Computed values

Formula, System, Method, Remark, "Polarization induced by 1 MV/cm (normal to the film, in the softer sense) [μC/cm²]", "Energy density stored at 1 MV/cm (normal to the film, in the softer sense) [J/cm³]"
perovskite-phase SrTiO3 with Zr occupying 1 of the Ti sites in 4 formula units, "film orientation: (110), biaxial strain: +2%, space group: P1, axes: pseudocubic with a ≤ b, single domain, temperature: 0 K, fixed strain", LDA, "the same calculation in r2SCAN+rVV10 missed its lab check; for one orientation of the dopants; seems to include a switch that may be irreversible; the cell is polar, so this may be a frozen ferroelectric's response; r2SCAN+rVV10 missed a lab check of how strain shifts anatase's soft mode; omits the quantum motion that keeps real SrTiO3 non-polar", 16.36, 9.26